Computed values

- V_O near the a-SiO2/a-InGaZnO4 interface, model 2, 0.5 Å from interface 2 in a-SiO2, coordinated by 1 Si and 2 Zn: HISS (remark: one site in one model; includes a wider rearrangement of the stack; not converged with the cell's size; the same calculation in HSE06 missed its lab check) (+2/0) charge transition level above the VBM of amorphous InGaZnO4 3.26 eV
- an O vacancy with added 2 H near the interface of amorphous Al2O3 on amorphous InGaZnO4, 1.5 Å into the amorphous InGaZnO4 from interface 1: TASK (remark: one site in one model; the glass itself may hold the carrier; the passivant doesn't stay bonded at the defect; includes a wider rearrangement of the stack; the same calculation in HSE06 missed its lab check) (+4/+2) charge transition level above the VBM of amorphous InGaZnO4 1.58 eV
- an O vacancy near the interface of amorphous HfO2 on amorphous InGaZnO4, 2.8 Å into the amorphous InGaZnO4 from interface 2, at a site bonded to 1 Ga + 2 In + 1 Zn: DFT-r2SCAN (remark: one site in one model; one charge is only metastable; the glass itself may hold the carrier; the defect moves or rebonds away from this site; not converged with the cell's size; a lower structure may be missing; the same calculation in HSE06 missed its lab check) (+2/0) charge transition level above the VBM of amorphous InGaZnO4 2.30 eV